Computed values

r²SCAN predicts that the (170) face of CaLaGe3 (Cmcm) has a surface formation energy of 0.63 J m⁻². r²SCAN predicts that the (0001) face of Pb2TeO6 (P312) (remark: may be polar) has a surface formation energy of 1.08 J m⁻². r²SCAN+rVV10 gives the (201) face of BaCu2Te2 (Pnma) a surface formation energy of 0.59 J m⁻². r²SCAN+U predicts that the (0001) surface of NiAlCrGeO6 (R3) has a surface formation energy of 1.59 J m⁻². r²SCAN predicts that the (130) face of Sc3CO2 (Immm) has a surface formation energy of 1.34 J m⁻². r²SCAN predicts that the (111) surface of orthorhombic Fe3B (Pnma) has a surface formation energy of 2.63 J m⁻². r²SCAN predicts that the (010) face of marcasite-type cobalt ditelluride has a surface formation energy of 0.45 J m⁻². r²SCAN gives the (10-11) surface of NiRu3 (P63/mmc) (no spin) a surface formation energy of 2.95 J m⁻². r²SCAN predicts that the (110) face of ZnBeTe2 (I-42d) has a surface formation energy of 0.37 J m⁻². r²SCAN gives the (110) face of K2PdSb2 (Cmcm) a surface formation energy of 0.22 J m⁻². r²SCAN gives the (114) face of Cu2RhGeSe4 (I-42m) a surface formation energy of 0.32 J m⁻². r²SCAN gives the (001) face of Li7Zn4GaN6 (C222) a surface formation energy of 1.28 J m⁻². r²SCAN predicts that the (11-20) surface of Co3Al2Si (P-3m1) has a surface formation energy of 2.09 J m⁻². r²SCAN predicts that the (10-11) face of Li6BaCa3P2N8 (P-3m1) (remark: perhaps lowered by a distortion) has a surface formation energy of 0.80 J m⁻². r²SCAN gives the (01-2) face of Ag15Ge2P15N32 (P1) (remark: perhaps lowered by a distortion) a surface formation energy of 1.52 J m⁻². GGA-PBEsol gives the (0001) face of Ca3Hf6N8 (P-3m1) a surface formation energy of 0.71 J m⁻². r²SCAN predicts that the (021) face of SrZr(PO4)2 (P-1) (remark: perhaps lowered by a distortion) has a surface formation energy of 0.78 J m⁻². r²SCAN gives the (2-1-11) surface of Co7Ni2 (P-31m) a surface formation energy of 2.27 J m⁻². r²SCAN+rVV10 gives the (001) surface of CuInSi2P4 (I-42m) a surface formation energy of 1.03 J m⁻². r²SCAN predicts that the (311) face of CaAl2O4 (calcium monoaluminate) (Fd-3m) (remark: perhaps lowered by a distortion) has a surface formation energy of 0.97 J m⁻². r²SCAN predicts that the (101) face of Ta2NiRhBe2 (Cmcm) (spin polarisation off) has a surface formation energy of 2.54 J m⁻². r²SCAN+rVV10 gives the (20-1) face of K19BaO(CN2)8F3 (C2) a surface formation energy of 0.42 J m⁻². r²SCAN gives the (0001) face of Zr3SiS4 (R-3m) a surface formation energy of 0.04 J m⁻². r²SCAN gives the (101) surface of Ta3WSi2 (Fmm2) a surface formation energy of 2.63 J m⁻².